Calculated properties

HSE06 predicts that TlKCl₂(112̄0) (R3m) (4.3-Å-thick slab) has a calculated band gap of 4.73 eV.
HSE06 gives PdFr₂Br₆(111) (Fm3̄m) (12.4-Å-thick slab) a calculated band gap of 2.05 eV.
r2SCAN gives RhCa₃Sr(001) (P1̄) (21.1-Å-thick slab) a calculated band gap of 0.00 eV.
sX-LDA gives AlGa₃Sc₂N₆(010) (Cmmm) (19.2-Å-thick slab) a calculated band gap of 1.16 eV.
HISS predicts that GaAlNi₈Zr₄Sb₂ (C2/m) has a calculated band gap of 0.00 eV.
In experiments on Cu3Pd (Fm-3m), the band gap is 0 eV (a metal, no gap). HISS predicts that L12 Cu₃Pd has a calculated band gap of 0.00 eV.
HSE06 predicts that CuPdSc(100) (Cmcm) (4.2-Å-thick slab) has a calculated band gap of 0.00 eV.
HSE06+D3 predicts that BiSb₂GaTe₆ (Cm) has a calculated band gap of 0.68 eV.
r2SCAN gives a (001)-oriented film of WV (t_film ≈ 9 Å, surface ∥ parent {110}_cubic, outermost V → Hf) a calculated band gap of 0.00 eV.
PBEsol predicts that NiMoSi(010) (Pnma) (9.0-Å-thick slab) has a calculated band gap of 0.00 eV.
SCAN0 gives Sr2Pt8Sb5P7 (P1) a calculated band gap of 1.42 eV.
HSE06+D3(BJ) gives VTe4 (P4/nbm) a calculated band gap of 0.00 eV.